Calculated properties

With r2SCAN on r2SCAN+rVV10 geometries, we obtain for a surface Al atom (bonded to 4 O and F, and to O of the adsorbate; 1.7 Å below the adsorbate-free surface's top heavy atom) beside intact adsorbed HCOOH on am-Al2O3 with a surface F concentration of 7.2 at./nm² (θ = 0.90 nm⁻²) (remark: one small patch, and a learned potential made the glass; the surface is metastable, as it has a lower form) a Bader charge of Al (ground state) of 2.53 e and a Bader charge of Al (with the core hole, counting its charge) of 3.00 e.